NbRh$_3$Ba$_4$O$_{12}$ (space group #166) by r2SCAN meta-GGA => interband contribution to ε$_2$ at 3 eV 1.6, interband contribution to ε$_2$ at 5 eV 6.6
Ti4ZnSnC2 (space group P-6m2) by r2SCAN meta-GGA => interband contribution to ε$_2$ at 3 eV 15, interband contribution to ε$_2$ at 5 eV 11
Zr$_2$ScSr$_3$As$_6$ (space group #12) by r2SCAN+rVV10 => interband contribution to ε$_2$ at 0.5 eV 17, interband contribution to ε$_2$ at 0.75 eV 8.5, interband contribution to ε$_2$ at 1 eV 11, interband contribution to ε$_2$ at 1.25 eV 14, interband contribution to ε$_2$ at 1.5 eV 13, interband contribution to ε$_2$ at 2 eV 12
BiY$_2$O$_2$ (space group #139) by r2SCAN meta-GGA => interband contribution to ε$_2$ at 3 eV 1.5, interband contribution to ε$_2$ at 5 eV 8.3
Sn$_2$In$_6$CuCa$_2$ (space group #123) by r2SCAN meta-GGA => interband contribution to ε$_2$ at 3 eV 7.4, interband contribution to ε$_2$ at 5 eV 4.1
ReTm$_2$C$_2$ (space group #62) by r2SCAN meta-GGA => interband contribution to ε$_2$ at 0.5 eV 23, interband contribution to ε$_2$ at 0.75 eV 18, interband contribution to ε$_2$ at 1 eV 15, interband contribution to ε$_2$ at 1.25 eV 14, interband contribution to ε$_2$ at 1.5 eV 18, interband contribution to ε$_2$ at 2 eV 14
Cu$_3$Ni (space group #47) by r2SCAN meta-GGA => interband contribution to ε$_2$ at 0.5 eV 50, interband contribution to ε$_2$ at 0.75 eV 38, interband contribution to ε$_2$ at 1 eV 39, interband contribution to ε$_2$ at 1.25 eV 30, interband contribution to ε$_2$ at 1.5 eV 23, interband contribution to ε$_2$ at 2 eV 18
Th$_3$Ge$_2$ (space group #127) by r2SCAN meta-GGA => interband contribution to ε$_2$ at 3 eV 14, interband contribution to ε$_2$ at 5 eV 8.6
Zn$_5$Y$_6$Ge (space group #65) by r2SCAN meta-GGA => interband contribution to ε$_2$ at 3 eV 13, interband contribution to ε$_2$ at 5 eV 5.2
Al$_2$GaCu$_2$ (space group #59) by r2SCAN meta-GGA => interband contribution to ε$_2$ at 3 eV 24, interband contribution to ε$_2$ at 5 eV 5.3
Al$_4$CuPtCa$_2$ (space group #38) by r2SCAN meta-GGA => interband contribution to ε$_2$ at 0.5 eV 70, interband contribution to ε$_2$ at 0.75 eV 35, interband contribution to ε$_2$ at 1 eV 25, interband contribution to ε$_2$ at 1.25 eV 17, interband contribution to ε$_2$ at 1.5 eV 18, interband contribution to ε$_2$ at 2 eV 14
ScMgIr (space group P-62m) by r2SCAN meta-GGA => interband contribution to ε$_2$ at 0.5 eV 34, interband contribution to ε$_2$ at 0.75 eV 46, interband contribution to ε$_2$ at 1 eV 40, interband contribution to ε$_2$ at 1.25 eV 49, interband contribution to ε$_2$ at 1.5 eV 32, interband contribution to ε$_2$ at 2 eV 22